DFT results

WF6 adsorbed on a fluorinated α-Al2O3(0001) surface bearing 5.1 terminal F/nm² and 5.1 bridging F/nm², coverage 0.73 per nm², intact by r2SCAN+rVV10 => closest bonding distance of adsorbate W to surface F 2.19 Å, closest bonding distance of adsorbate F to surface Al 1.82 Å, maximum change in W–F bond length upon adsorption 0.256 Å
amorphous oxide with a metal composition of In:Ga:Zn = 4:2:3, In atom (bonded to 6 O; 3.56 Å from the defect) at an O vacancy holding one H (charge -1; as H on metal; the missing O was bonded to 1 In, 1 Ga and 2 Zn; nearest metals Zn at 1.6 Å, Ga at 1.7 Å, Zn at 2.0 Å, In at 2.6 Å and Zn at 3.2 Å) by LAK on r2SCAN geometries (remark: such values missed their lab check, which had only other elements; a learned potential made the glass; it may ionize in a larger cell; metals trap two of the electrons, and in HSE06 such forms are almost never as stable as charge +1) => ¹¹⁵In nuclear quadrupole coupling constant (C_Q) -134 MHz
the aqueous oxidation of the Si-C bond of Si(OH)F2-CH3 (a cluster model of a low-k organosilicate) by H2SO5, 3 further explicit waters, etchant at 1 mol/L, its parts already together, multistep oxidation by B3LYP-D4/C-PCM (remark: this method missed its lab check; B3LYP-D4 and ωB97M-V disagree, so the saddle may be misplaced) => ΔG at 25 °C from the lower to the upper of the two points defining the ωB97M-V barrier 116.1 kJ/mol
otherwise H-passivated Si(110) surface, reaction PH2* + H* → PH* + H2(g) (elimination from an adsorbed fragment; the group's H leaves with the other site's H) at two bonded surface atoms (Ge-PH2 and Ge-H), 1.25 nm² cell by rev-vdW-DF2//r2SCAN+rVV10 (remark: not checked against measurements) => reaction energy to the separated products, at the best site found 1.40 eV